formula	space group	case	functional	remark	E$_{form}$ [eV]
Ru$_{2}$Rh$_{9}$Pt	No. 123	neutral rhodium monovacancy (site 4 of 4), relative to the pure elements, supercell of 48 atoms	vdW-DF2	doubtful: it includes the strain energy of another functional's geometry	0.12
InGa$_{4}$Al$_{3}$N$_{8}$	No. 156	neutral indium on the gallium site (site 1 of 4), relative to the pure elements, supercell of 48 atoms	HSE06	doubtful: it includes the strain energy of another functional's geometry	1.62